{"formula": "orthorhombic NiSi (001)/trigonal CaMg2Sb2 (10-11) interface", "xc": "r²SCAN+rVV10", "shortest interatomic distance across the interface [angstrom]": 2.44, "interface dipole potential step ΔV [eV]": 1.45}
{"formula": "trigonal PtSe2 (0001)/trigonal PtS2 (0001) interface", "xc": "r²SCAN+rVV10", "shortest interatomic distance across the interface [angstrom]": 3.45, "interface dipole potential step ΔV [eV]": -0.28}
{"formula": "hexagonal Zr (10-10)/cubic Sc2O3 (100) interface", "xc": "r²SCAN+rVV10", "shortest interatomic distance across the interface [angstrom]": 2.05, "interface dipole potential step ΔV [eV]": 2.14}
{"formula": "Pm-3m Ni3Ge(111) on P63/mmc BN(0001)", "xc": "r²SCAN+rVV10", "shortest interatomic distance across the interface [angstrom]": 3.18, "interface dipole potential step ΔV [eV]": 1.04}